DFT results

the In3 Sb1 Se3 (111) surface (Pnma) was studied in r²SCAN+rVV10, where its WF equals 4.5 eV. the B4 Li3 N4 (101) surface (Immm) was studied in r²SCAN+rVV10, where its WF equals 2.6 eV. Within DFT (r2SCAN), the La1 Ni4 Rh1 (201) surface (Cmmm) is found to have a WF of 3.9 eV. the Al1 Au1 Pt2 (211) surface (P4/mbm) was studied in DFT (r2SCAN), where its WF equals 5.0 eV. Within DFT (r2SCAN), the (101) surface of ScMnB2 (Pnma) is found to have a WF of 3.5 eV. the Co1 Ge2 Tb1 (151) surface (Cmcm) (spin polarisation off) was studied in DFT (r2SCAN), where its WF equals 4.2 eV. the Bi7 Mg8 (01-13) surface (P-3m1) was studied in r²SCAN+rVV10, where its WF equals 3.6 eV. Within DFT (r2SCAN), the Au8 Ba3 Pt7 (112) surface (Cmmm) is found to have a WF of 4.2 eV. Within DFT (r2SCAN), the Al1 Cu1 (110) surface (P213) is found to have a WF of 4.4 eV. Within DFT (r2SCAN), the Li1 Na14 (001) surface (I4/m) is found to have a WF of 2.8 eV. Within DFT (r2SCAN), the P1 W2 (110) surface (P21/m) is found to have a WF of 4.7 eV. Within DFT (r2SCAN), the bcc Cr (321) surface is found to have a WF of 4.1 eV. Experimentally, Cr (Im-3m) has a work function of 4.6 eV (average value).